HSE06+D3 predicts that an isolated sheet of ZrSeHI (double layer, interlayer rotation 180°, Se at the I top site) has a unit cell dimension a of 3.668 Å, a height difference Δz between the highest and lowest atoms of 11.51 Å and a centre-to-centre interlayer spacing of 7.710 Å. DFT-r2SCAN gives CoNi (space group P4/nmm) a unit cell dimension a of 2.470 Å, a lattice parameter c of 6.963 Å, a ρ_calc of 9.193 g/cm^3, a nearest-neighbor distance averaged over all atoms of 2.460 Å and an average distance from Co to its 12 nearest neighbors of 2.464 Å. DFT-HSE06 predicts that monoclinic iridium tin selenide (IrSnSe) (space group P2_1/c) has a unit cell dimension a of 6.400 Å, a lattice constant b of 6.348 Å, a lattice parameter c of 6.431 Å, a ρ_calc of 10.78 g/cm^3, a nearest-neighbor distance averaged over all atoms of 2.509 Å and a lattice angle β of the conventional cell of 113.1 deg. HSE06+D3 gives an isolated sheet of Te2As2S (2L, parallel orientation, Te eclipsing Te) a unit cell dimension a of 3.865 Å, a nearest-neighbor distance averaged over all atoms of 2.734 Å, a height difference Δz between the highest and lowest atoms of 16.75 Å and a centre-to-centre interlayer spacing of 10.40 Å.